## (101̄0) PdNiCu₂ surface (#166), 6.0 Å slab
PBEsol results
WF: 4.89 eV

## Cu₁₄ZnGe (#38), neutral Cu vacancy (V_Cu) (site 1 of 7), periodic cell with 48 atoms
r2SCAN results
average outward movement of the atoms coordinating the defect site: -0.028 Å
maximum displacement of a host atom from its unrelaxed position: 0.050 Å

## Ta₂WN₃ (#143)
r2SCAN results
length of lattice vector a: 5.168 Å
lattice constant c: 2.903 Å

## Co2Pt6Ni (Fmmm), (010) surface, 22.5 Å film
r2SCAN+rVV10 results
net spin moment: 0.81 μB per atom

## (100) MgCoGe surface (#129), 5.8 Å slab
PBEsol results
WF: 4.20 eV

## ScFe2Al4 (I4/mmm), neutral Sc-on-Al antisite, 28-atom cell, from the pure elements
r2SCAN results
ΔEf: 1.08 eV

## BaRh2In9 (P6/mmm), Hg substituting for In (10-fold site), 1 in 18
r2SCAN results
energy of substitution: 0.14 eV

## Mo₈Rh₄AlNi₃ (#139)
PET-OMat-S (machine-learned potential) results
Voigt–Reuss–Hill shear modulus: 99.15 GPa
modulus of elasticity (Hill average): 259.4 GPa
maximum phonon frequency at Γ (simulation cell): 374.7 cm-1
mixing enthalpy with respect to P4/mmm Mo₂RhAl and P4/mmm Mo₂RhNi: 2.769 meV atom⁻¹
ν (Hill average): 0.308
longitudinal wave velocity of the polycrystalline aggregate: 5.956 km/s

## (010) MnFeB₂ surface (#38), 5.8 Å slab
HISS results
theoretical VBM–CBM gap: 0.00 eV

## Co3Ni2Si5 (P4/mmm)
r2SCAN results
length of lattice vector a: 2.785 Å
lattice constant c: 13.60 Å
D_calc: 6.839 g/cm³
mean nearest-neighbour distance: 2.383 Å
shortest interatomic distance d_min: 2.372 Å

## RuCo7Si8 (R3), neutral Si vacancy (site 4 of 4), 32-atom cell, from the pure elements
PET-OMat-S (machine-learned potential) results
ΔEf: 2.40 eV

## Zr₂Al₂Si₂C₅ (#166)
HSE06 results
bulk modulus K: 204 GPa

## Zr₂V₃Ir (#166)
HSE06 results
near-Fermi-level density of states (DOS, window half-width ≈ 0.4 eV): 0.438 states/eV per atom

## MgLu₂TiO₆ (#14)
SOGGA results
remark: doubtful: it includes the strain energy of another functional's geometry
E_f: -3.29 eV per atom

## Sc₅Sb₄Se (#71), neutral Sb on the Sc site (Sb_Sc) (site 2 of 3), periodic cell with 30 atoms
PBEsol results
near-Fermi-level density of states (DOS, window half-width ≈ 0.4 eV): 0.286 states/eV per atom

## Ba₄Sr₈Mg₃In (#107)
r2SCAN+SOC results
remark: doubtful: it includes the strain energy of another functional's geometry
E_f: -0.10 eV per atom

## (112̄0) In₂GeSTe₂ surface (#156), 8.3 Å slab
PBEsol results
surface energy γ: 0.23 J m⁻²

## (112̄0) magnesium carbodiimide surface (#166), 6.5 Å slab
LDA results
electron affinity: 2.38 eV

## LaTa2Ru3 (P4/mmm), (110) surface, 6.6 Å film
HSEsol+SOC results
WF: 3.91 eV

## Ir₃Rh₅Co₈ (#156)
PET-OMat-S (machine-learned potential) results
C44: 101.7 GPa
ν (Hill average): 0.248

## W₇Mo (#166), neutral W vacancy (V_W) (site 2 of 3), periodic cell with 32 atoms
r2SCAN results
remark: doubtful
near-Fermi-level density of states (DOS, window half-width ≈ 0.4 eV): 0.420 states/eV per atom

## Cd₄S₂SeTe (#38)
r2SCAN results
electron band mass: 0.11 m_e

## Ba₄Sn₃O₁₀ (#139), Pb atom occupying a Sn lattice site (Pb_Sn) (site 2 of 2), 1 out of 6
r2SCAN+rVV10 results
theoretical widest gap in the density of states around EF: 1.674 eV
theoretical HOMO-LUMO gap: 1.674 eV

## ScHf5N5 (P-1), O substituting for N (site 2 of 3), 1 in 15
HSE06 results
near-Fermi-level density of states (DOS, window half-width ≈ 0.4 eV): 0.264 states/eV per atom